{"compound": "orthorhombic CrHPO3·2H2O", "space_group": "P2_12_12_1, no. 19", "method": "r²SCAN+U", "Cr 3d electron count per atom (filled states)": 4.4, "VBM-referenced center of mass of the occupied Cr 3d partial DOS [eV]": -1.38, "H 1s electron count per atom (filled states)": 0.5, "VBM-referenced center of mass of the occupied H 1s partial DOS [eV]": -8.06, "P 3p electron count per atom (filled states)": 1.5, "VBM-referenced center of mass of the occupied P 3p partial DOS [eV]": -7.58}
{"compound": "tetragonal LiSiBO4", "space_group": "I-4, no. 82", "method": "r²SCAN", "Si 3p electron count per atom (filled states)": 0.9, "VBM-referenced center of mass of the occupied Si 3p partial DOS [eV]": -4.40, "B 2p electron count per atom (filled states)": 1.1, "VBM-referenced center of mass of the occupied B 2p partial DOS [eV]": -5.30, "O 2p electron count per atom (filled states)": 5.1, "VBM-referenced center of mass of the occupied O 2p partial DOS [eV]": -2.57}
{"compound": "BaMgTe2O7", "space_group": "Ama2", "method": "r²SCAN", "Ba 5p electron count per atom (filled states)": 5.9, "VBM-referenced center of mass of the occupied Ba 5p partial DOS [eV]": -10.23, "Te 5s electron count per atom (filled states)": 1.0, "VBM-referenced center of mass of the occupied Te 5s partial DOS [eV]": -8.80, "Te 5p electron count per atom (filled states)": 1.6, "VBM-referenced center of mass of the occupied Te 5p partial DOS [eV]": -4.73}
{"compound": "orthorhombic ZnPtCa2", "space_group": "Amm2, no. 38", "method": "r²SCAN", "Pt 5d electron count per atom (filled states)": 9.5, "centroid of the occupied Pt 5d PDOS (E_F = 0) [eV]": -3.08, "Zn 3d electron count per atom (filled states)": 10, "centroid of the occupied Zn 3d PDOS (E_F = 0) [eV]": -7.53}
{"compound": "La2ICl5", "space_group": "Pm", "method": "r²SCAN+rVV10", "La 5d electron count per atom (filled states)": 1.6, "La 4f electron count per atom (filled states)": 0.2, "VBM-referenced center of mass of the occupied La 4f partial DOS [eV]": -1.64, "I 5p electron count per atom (filled states)": 5.2, "VBM-referenced center of mass of the occupied I 5p partial DOS [eV]": -0.68, "Cl 3p electron count per atom (filled states)": 5.4}
{"compound": "triclinic Fe3SnV2P6O24", "space_group": "P1, no. 1", "method": "r²SCAN+U", "V 3d electron count per atom (filled states)": 3.2, "centroid of the occupied V 3d PDOS (E_F = 0) [eV]": -1.95, "P 3p electron count per atom (filled states)": 1.0, "centroid of the occupied P 3p PDOS (E_F = 0) [eV]": -7.18, "O 2p electron count per atom (filled states)": 5.1, "centroid of the occupied O 2p PDOS (E_F = 0) [eV]": -4.95}
{"compound": "triclinic C20H20N6NiO10", "space_group": "P-1, no. 2", "method": "r²SCAN+rVV10", "N 2p electron count per atom (filled states)": 3.0, "VBM-referenced center of mass of the occupied N 2p partial DOS [eV]": -6.32, "H 1s electron count per atom (filled states)": 0.6, "VBM-referenced center of mass of the occupied H 1s partial DOS [eV]": -7.16}
{"compound": "Hf3Ru3GeSi2", "space_group": "P-62m", "method": "r²SCAN", "Hf 5d electron count per atom (filled states)": 3.0, "centroid of the occupied Hf 5d PDOS (E_F = 0) [eV]": -2.96, "Ru 4d electron count per atom (filled states)": 7.4, "centroid of the occupied Ru 4d PDOS (E_F = 0) [eV]": -2.71, "Ge 4s electron count per atom (filled states)": 1.3, "centroid of the occupied Ge 4s PDOS (E_F = 0) [eV]": -10.03}
{"compound": "Nb5Rh6Sn", "space_group": "Cmmm", "method": "r²SCAN", "Nb 4d electron count per atom (filled states)": 4.1, "centroid of the occupied Nb 4d PDOS (E_F = 0) [eV]": -2.56, "Rh 4d electron count per atom (filled states)": 8.2, "centroid of the occupied Rh 4d PDOS (E_F = 0) [eV]": -3.01, "Sn 5s electron count per atom (filled states)": 1.3, "centroid of the occupied Sn 5s PDOS (E_F = 0) [eV]": -8.57}
{"compound": "monoclinic C4H16In2N2S7Sb2", "space_group": "C2/c, no. 15", "method": "r²SCAN+rVV10", "N 2p electron count per atom (filled states)": 3.1, "VBM-referenced center of mass of the occupied N 2p partial DOS [eV]": -7.91, "H 1s electron count per atom (filled states)": 0.6, "VBM-referenced center of mass of the occupied H 1s partial DOS [eV]": -5.77, "In 5s electron count per atom (filled states)": 0.9, "VBM-referenced center of mass of the occupied In 5s partial DOS [eV]": -6.11}
{"compound": "C11H14N2O3Pt", "space_group": "P-1", "method": "r²SCAN+rVV10", "N 2p electron count per atom (filled states)": 3.2, "VBM-referenced center of mass of the occupied N 2p partial DOS [eV]": -6.00, "H 1s electron count per atom (filled states)": 0.6, "VBM-referenced center of mass of the occupied H 1s partial DOS [eV]": -6.00, "Pt 5d electron count per atom (filled states)": 8.6, "VBM-referenced center of mass of the occupied Pt 5d partial DOS [eV]": -2.18}
{"compound": "rhombohedral CsTe2O6", "space_group": "R-3m, no. 166", "method": "r²SCAN", "O 2p electron count per atom (filled states)": 4.9, "VBM-referenced center of mass of the occupied O 2p partial DOS [eV]": -3.83}
{"compound": "orthorhombic Ga3Au2Sc3", "space_group": "Cmcm, no. 63", "method": "r²SCAN", "Sc 3d electron count per atom (filled states)": 1.8, "centroid of the occupied Sc 3d PDOS (E_F = 0) [eV]": -1.88, "Au 5d electron count per atom (filled states)": 9.5, "centroid of the occupied Au 5d PDOS (E_F = 0) [eV]": -5.46, "Ga 4s electron count per atom (filled states)": 1.2, "centroid of the occupied Ga 4s PDOS (E_F = 0) [eV]": -6.74}
{"compound": "tetragonal Zn4KAs2P", "space_group": "P4/mmm, no. 123", "method": "r²SCAN", "As 4p electron count per atom (filled states)": 4.6, "VBM-referenced center of mass of the occupied As 4p partial DOS [eV]": -2.46, "P 3p electron count per atom (filled states)": 4.8, "VBM-referenced center of mass of the occupied P 3p partial DOS [eV]": -3.66}
{"compound": "triclinic Cs4B9Se9", "space_group": "P-1, no. 2", "method": "r²SCAN+rVV10", "Cs 5p electron count per atom (filled states)": 6.0, "VBM-referenced center of mass of the occupied Cs 5p partial DOS [eV]": -7.98, "B 2p electron count per atom (filled states)": 2.4, "Se 4p electron count per atom (filled states)": 4.5, "VBM-referenced center of mass of the occupied Se 4p partial DOS [eV]": -2.19}
{"compound": "monoclinic Ni2Y8S", "space_group": "C2/m, no. 12", "method": "r²SCAN", "Y 4d electron count per atom (filled states)": 2.1, "centroid of the occupied Y 4d PDOS (E_F = 0) [eV]": -1.33, "Ni 3d electron count per atom (filled states)": 8.9, "centroid of the occupied Ni 3d PDOS (E_F = 0) [eV]": -1.98, "S 3p electron count per atom (filled states)": 4.6, "centroid of the occupied S 3p PDOS (E_F = 0) [eV]": -5.04}